DFT results

Ca4ZnO5 (I4), (110) surface, 10.4 Å film | HISS | calculated band-gap energy 3.92 eV
Sc5As4S (I4/m) | r2SCAN meta-GGA | a-axis lattice constant 8.578 Å | c 5.425 Å
triclinic SrCaPdNiAs4 (P1) | LAK | electronic density of states near the Fermi level (within about 0.4 eV) 0.362 states/eV per atom
Zr2S3 (P-31c), neutral S vacancy, 40-atom cell | r2SCAN+SOC | electronic density of states near the Fermi level (within about 0.4 eV) 0.457 states/eV per atom
CaY2Cu6 (P6/mmm) | r2SCAN meta-GGA | calculated band-gap energy 0.00 eV
tetragonal CrHfCN (P4/mmm), W_Hf, substitution level 1/8 | PBEsol+DMFT | largest persistent d-electron local moment in the paramagnet 2.854 μ_B | maximum equal-time d-shell moment 3.146 μ_B
monoclinic InAlGa3P3As2 (Cm) | DFT (PBEsol) | direction-averaged hole mass m_h (harmonic mean) 0.179 m0 | ΔH_mix relative to InAl4P3As2 (Imm2) and InGa4P3As2 (Imm2) 5.462 meV/atom
tetragonal Ca2Zn7In (P-4m2), Ni_Zn (site 3 of 5), 3.57% Ni doping | DFT (PBEsol) | electronic density of states near the Fermi level (within about 0.4 eV) 0.464 states/eV per atom
stannite copper zinc germanium sulfide (I-42m), Cr_Ge, substitution level 1/5 | SOGGA11 | total spin magnetic moment of the cell 1.999 μ_B | largest local magnetic moment (spin contribution) 2.069 μ_B
hexagonal GaAl2C (P63/mmc) | DFT (PBEsol) (remark: doubtful) | electronic density of states near the Fermi level (within about 0.4 eV) 0.254 states/eV per atom
HfTi2VSe8, I substituting for Se (next to 1 Hf and 2 Ti) in a sheet, 1 in 16 | HSE06 hybrid DFT (remark: doubtful: this k-mesh is coarse for a metal) | E_vac − E_F 6.19 eV
cubic Cr23C6 (Fm-3m) | optB86b-vdW | electronic density of states near the Fermi level (within about 0.4 eV) 0.867 states/eV per atom
CaAu2AgZn2 (P-3m1) | DFT (PBEsol) | bulk modulus 76 GPa
K3BiO4 (P-1), (110) surface, 7.6 Å film | r2SCAN meta-GGA | EA 2.74 eV
Hf2Co6B, film, in (111) orientation,, slab thickness of about 9 Å, indexed in the ordered cell, Co atoms nearest the surface replaced with Ir | vdW-DF-cx | magnetic moment per atom 0.06 μB/atom
triclinic Hf5In2 (P-1), Pb_In, substitution level 1/8 | DFT (PBEsol) | ΔE_sub 0.31 eV
orthorhombic Mo2Ir3B5 (Imm2) | r2SCAN meta-GGA | electronic density of states near the Fermi level (within about 0.4 eV) 0.336 states/eV per atom
ScTiAl6 (P4/mmm), neutral Sc-on-Al antisite (next to 8 Al and 4 Ti), 32-atom cell, from the pure elements | HSE06 hybrid DFT (remark: doubtful: it includes the strain energy of another functional's geometry) | formation enthalpy 0.44 eV
rhombohedral Zr3O (R-3c), Bi_Zr, substitution level 1/24 | DFT (PBEsol) | electronic density of states near the Fermi level (within about 0.4 eV) 0.665 states/eV per atom
rhombohedral CsCrTe2 (R-3m), V_Te^{0}, 28-atom supercell, referenced to the pure elements | r2SCAN+rVV10 (remark: doubtful: it includes the strain energy of another functional's geometry) | formation enthalpy 2.40 eV
Pd2ZnIn (Fm-3m), (110) surface, 11.1 Å film | r2SCAN+D3(BJ) (remark: doubtful) | electronic density of states near the Fermi level (within about 0.2 eV) 0.388 states/eV per atom
tetragonal CaTiNbIr2 (I-4m2), Ba_Ca, substitution level 1/5 | r2SCAN meta-GGA | a-axis lattice constant 4.382 Å | c 10.58 Å | average bond length at the dopant site (16 nearest neighbors) 3.424 Å | ΔV_atom/V_atom 1.487 %
monoclinic BaCaMg (C2/m) | r2SCAN meta-GGA | a-axis lattice constant 12.24 Å | b-axis length 7.108 Å | c 7.489 Å
hexagonal La3CoAl3Si2 (10-10) (P-62m), 12.2-Å-thick slab | DFT-LDA | electronic density of states near the Fermi level (within about 0.2 eV) 0.582 states/eV per atom
orthorhombic SrAu2AgGe (Imm2) | DFT (PBEsol) | cell volume per atom 21.5 Å³/atom
tetragonal Cu2SiSe4 (101) (I-42m), 18.9-Å-thick slab | r2SCAN meta-GGA | E_vac − E_F 5.67 eV
cubic MgCuP (110) (F-43m), 8.2-Å-thick slab | N12-SX | calculated band-gap energy 1.22 eV
tetragonal Ba4Sr4Ca5 (101) (I4/m), 11.0-Å-thick slab | r2SCAN meta-GGA | E_vac − E_F 2.52 eV
Au6Cu5 (Immm), (001) surface, 11.8 Å film | HSE06 hybrid DFT | E_vac − E_F 4.79 eV
platinum pernitride, film, in (001) orientation,, ~12 Å thick, outermost N replaced by As | DFT (PBEsol) | ⟨d_NN⟩ 1.746 Å | height difference Δz between the highest and lowest atoms 11.90 Å | nearest-neighbour separation between a substitutional atom and the host film 1.883 Å
orthorhombic VCoSi (001) (Pnma), 6.8-Å-thick slab | optPBE-vdW | electronic density of states near the Fermi level (within about 0.2 eV) 1.224 states/eV per atom
WMoSeTe3, Bi_Te (site 1 of 3) in a sheet, substitution level 1/18 | TM (remark: doubtful) | E_vac − E_F 5.07 eV